Computed values

crystal; space group; system; method; remark; result
Nb2W3Si3C8; No. 156; -; rMGGAC; -; near-Fermi-level density of states (DOS, window half-width ≈ 0.4 eV) 0.425 states/eV per atom
Zr6BI12; No. 148; neutral boron self-interstitial, 38 atoms/cell; HISS; -; near-Fermi-level density of states (DOS, window half-width ≈ 0.4 eV) 0.203 states/eV per atom
L10 VIr; -; silicon replacing iridium, sublattice concentration 1/16; DFT-r2SCAN; -; near-Fermi-level density of states (DOS, window half-width ≈ 0.4 eV) 0.927 states/eV per atom
Hf2MoPtSi2; Pmc21; Ga substituting for Si (site 1 of 2), 1 in 8; DFT-r2SCAN; -; near-Fermi-level density of states (DOS, window half-width ≈ 0.4 eV) 0.595 states/eV per atom
Fe5Al2; No. 166; neutral vacancy on the aluminum sublattice, 28 atoms/cell; DFT-r2SCAN; -; "near-Fermi-level density of states (DOS, window half-width ≈ 0.4 eV) 0.514 states/eV per atom; spin polarization P close to the Fermi level -27.58 %; net spin magnetic moment per cell 49.69 μ_B; maximum local spin moment 2.873 μ_B"
Ba2Mg3Al; R-3m; -; DFT-HSE06; -; near-Fermi-level density of states (DOS, window half-width ≈ 0.4 eV) 0.653 states/eV per atom
VW4O12; I4/mmm; neutral V-on-W antisite, 34-atom cell; DFT-PBEsol; -; "near-Fermi-level density of states (DOS, window half-width ≈ 0.4 eV) 0.294 states/eV per atom; spin polarization P close to the Fermi level 29.06 %; net spin magnetic moment per cell 5.2 μ_B; maximum local spin moment 1.779 μ_B"
HfAu; No. 51; -; DFT-HSE06; doubtful: it relaxed to a cell whose proportions differ from the given one's by over 8%; near-Fermi-level density of states (DOS, window half-width ≈ 0.4 eV) 0.780 states/eV per atom
Y3Sc3IrTe2; No. 157; -; DFT-PBEsol; -; near-Fermi-level density of states (DOS, window half-width ≈ 0.4 eV) 1.004 states/eV per atom
Sc3Pd2; R-3; neutral Pd vacancy, 30-atom cell; DFT-r2SCAN; -; near-Fermi-level density of states (DOS, window half-width ≈ 0.4 eV) 1.039 states/eV per atom
SiC; No. 44; neutral silicon-on-carbon antisite (site 3 of 3), 30 atoms/cell; AM05; -; near-Fermi-level density of states (DOS, window half-width ≈ 0.4 eV) 0.144 states/eV per atom
Sr2PdAuIn4; No. 38; -; DFT-PBEsol; -; near-Fermi-level density of states (DOS, window half-width ≈ 0.4 eV) 0.409 states/eV per atom
MoRh4; No. 139; -; rMS-RPBEl; -; near-Fermi-level density of states (DOS, window half-width ≈ 0.4 eV) 1.066 states/eV per atom
Au2Ag; No. 70; cadmium replacing silver, sublattice concentration 1/8; DFT-PBEsol; -; near-Fermi-level density of states (DOS, window half-width ≈ 0.4 eV) 0.299 states/eV per atom
Zr3IrRh2Zn3; P31m; -; DFT-r2SCAN; -; near-Fermi-level density of states (DOS, window half-width ≈ 0.4 eV) 0.686 states/eV per atom
Y2Ni3Cu; No. 194; neutral vacancy on the nickel sublattice, 36 atoms/cell; r²SCAN+rVV10; -; near-Fermi-level density of states (DOS, window half-width ≈ 0.4 eV) 0.600 states/eV per atom
Chevrel-phase KMo6S8; -; neutral hydrogen interstitial, 30 atoms/cell; MS0; -; near-Fermi-level density of states (DOS, window half-width ≈ 0.4 eV) 0.542 states/eV per atom
W5MoIr5Cu; No. 6; neutral iridium-on-tungsten antisite (site 3 of 5), 24 atoms/cell; optB86b-vdW; -; near-Fermi-level density of states (DOS, window half-width ≈ 0.4 eV) 0.626 states/eV per atom
Ti6AuAs2; No. 157; -; HSE12s+SOC; -; near-Fermi-level density of states (DOS, window half-width ≈ 0.4 eV) 0.538 states/eV per atom
Ir3B2; Fdd2; -; rVV10; -; near-Fermi-level density of states (DOS, window half-width ≈ 0.4 eV) 0.582 states/eV per atom
Ag2Ga3Al6; R-3m; neutral Ga-on-Ag antisite, 44-atom cell; DFT-r2SCAN; -; near-Fermi-level density of states (DOS, window half-width ≈ 0.4 eV) 0.316 states/eV per atom
Y5NiPb3; P63/mcm; neutral Pb vacancy, 36-atom cell; DFT-r2SCAN; -; near-Fermi-level density of states (DOS, window half-width ≈ 0.4 eV) 0.711 states/eV per atom
Nb3AsS6; P21/m; -; WC; -; near-Fermi-level density of states (DOS, window half-width ≈ 0.4 eV) 0.468 states/eV per atom
Ca5Pd2Ge; No. 69; -; r²SCAN+SOC; -; near-Fermi-level density of states (DOS, window half-width ≈ 0.4 eV) 0.499 states/eV per atom
TiAl3; No. 12; niobium replacing titanium, sublattice concentration 1/9; HISS+SOC; -; near-Fermi-level density of states (DOS, window half-width ≈ 0.4 eV) 0.348 states/eV per atom
Ir4Rh; No. 12; silver replacing rhodium, sublattice concentration 1/6; DFT-PBEsol; -; near-Fermi-level density of states (DOS, window half-width ≈ 0.4 eV) 0.994 states/eV per atom
GeTiTe3; -; iodine replacing tellurium in a sheet, sublattice concentration 1/24; DFT-r2SCAN; doubtful: the cells may be in different spin or electronic states, so their differences needn't come from the stated change; near-Fermi-level density of states (DOS, window half-width ≈ 0.4 eV) 0.689 states/eV per atom
Ca3Mg4La; P4/mmm; neutral Ca vacancy (site 1 of 2), 32-atom cell; rev-vdW-DF2; -; near-Fermi-level density of states (DOS, window half-width ≈ 0.4 eV) 0.988 states/eV per atom
A15 Nb3Si; No. 223; cadmium replacing silicon, sublattice concentration 1/8; DFT-PBEsol; -; near-Fermi-level density of states (DOS, window half-width ≈ 0.4 eV) 1.071 states/eV per atom
La2Rh3CuAl4; P-4m2; Pt substituting for Rh (4-fold site), 1 in 12; HSE12s; -; near-Fermi-level density of states (DOS, window half-width ≈ 0.4 eV) 0.606 states/eV per atom
BaRh2B2; No. 139; neutral hydrogen interstitial, 25 atoms/cell; DFT-PBEsol; -; near-Fermi-level density of states (DOS, window half-width ≈ 0.4 eV) 0.298 states/eV per atom
Hf4RhAu; No. 123; titanium replacing hafnium (13-fold site), sublattice concentration 1/16; DFT-PBEsol; -; near-Fermi-level density of states (DOS, window half-width ≈ 0.4 eV) 0.608 states/eV per atom